Simulation summary

hydroxyl-covered (-111) face of monoclinic-phase HfO₂ with 2.3 singly coordinated and 2.3 bridging OH species per nm², reaction O-H* + HfCl4 → O-HfCl3* + HCl at a full inhibitor layer of butanethiol (bound by BuSH + OH* → C4H9S* + H2O; 3.8 per nm²), 1.31 nm² periodic slab model by r2SCAN+rVV10 (remark: not checked against measurements; other bonds change too) => overall reaction energy, separated reactants to separated products -0.15 eV
clean TiN(100) surface, reaction C4H10O3P* + H2O → BuPO3H2 + OH* at a full inhibitor layer of butylphosphonic acid (bound by BuPO3H2 → PC4H10O3* + ½ H2; 5.6 per nm²), 1.78 nm² periodic slab model by rev-vdW-DF2//r2SCAN+rVV10 (remark: r2SCAN+rVV10 missed its lab check on layers' densities and losses) => adsorbed-product state energy with respect to the isolated reactants 1.18 eV, overall reaction energy, separated reactants to separated products 1.85 eV, by-product desorption energy 0.66 eV